Simulation summary

Formula & Space group & System & Theory & Remark & Result & expt. \\
\hline
1T-titanium(IV) selenide & - & Al atom occupying a Ti lattice site (Al$_\text{Ti}$), substituted fraction x = 1/9 & PET-OMat-S (machine-learned potential) & doubtful: it includes the strain energy of another functional's geometry & energy of substitution 1.68 eV & - \\
wurtzite gallium(III) nitride & P6$_3$mc, No. 186 & - & PBE & - & heat of formation -0.40 eV/atom & formation enthalpy = -37.7 kcal/mol, or -0.817 eV/atom (standard heat of formation extracted from N2 equilibrium pressure curve, equilibrium N2 pressure) \\
PdNiGeSi (110) surface & Pmm2, No. 25 & film thickness 9.3 Å & PBEsol & - & γ$_{surf}$ 0.90 J/m^2 & - \\
Ge2Si3 & R3m & neutral Ge vacancy (site 1 of 4), 40-atom cell, Ge-rich & PBE & - & formation energy E$_f$ 3.13 eV & - \\
HfZrS$_4$ & C2/m, No. 12 & 2D form, 2L & LDA (VWN) & - & computed electronic band gap 0.89 eV & - \\
Al$_2$S$_3$ (aluminium sulphide) & R$\bar{3}$c, No. 167 & - & WC & - & average volume per atom 17.4 Å³ per atom & - \\
Li$_2$NbBiO$_6$ (11$\bar{2}$0) surface & R$\bar{3}$, No. 148 & film thickness 10.4 Å & HSE06@PBE & - & computed electronic band gap 2.35 eV & - \\
AuInSn & C2/m & (001) surface, 11.6 Å film & PET-OMAD-S (machine-learned potential) & - & γ$_{surf}$ 0.41 J/m^2 & - \\
ScAlN$_2$ & R3m, No. 160 & neutral missing Sc atom (v$_\text{Sc}$), 28-atom supercell, referenced to the pure elements & PBE & - & formation energy E$_f$ 8.98 eV & - \\
NaAg$_3$Ge$_2$S$_6$ & P1, No. 1 & - & PBEsol & doubtful: it includes the strain energy of another functional's geometry & Ag$_2$GeS$_3$–Na$_2$GeS$_3$ mixing energy (Cmc21 endmembers as reference) 6.764 meV/atom & - \\
CdZn (11$\bar{2}$0) surface & P$\bar{6}$m2, No. 187 & film thickness 7.3 Å & revPBE & - & mean density of states in a window of roughly ±0.2 eV centred on E$_F$ 0.436 states/eV per atom & - \\
beta-trisilicon tetranitride & P6$_3$/m, No. 176 & Ga atom occupying a Si lattice site (Ga$_\text{Si}$), doped with 16.7% gallium & HSE06 & doubtful & total spin magnetic moment of the cell 0.399 μ_B; largest local spin magnetic moment μ$_{spin}$ 0.201 μ_B & - \\